Calculated properties

formula & symmetry & case & functional & remark & result \\
\hline
Lu$_2$Si$_4$TaNbO$_{16}$ & P-4m2, tetragonal & - & r²SCAN & doubtful: it includes the strain energy of another functional's geometry & energy of mixing from LuSi2NbO8 and LuSi2TaO8 in the I-4m2 structure 0.052 meV/atom \\
1T-TiTe$_2$ & P-3m1, trigonal & tellurium-site phosphorus ($\mathrm{P_{Te}}$), 1 out of 18 & LDA & doubtful: it includes the strain energy of another functional's geometry & substitution energy 0.6 eV \\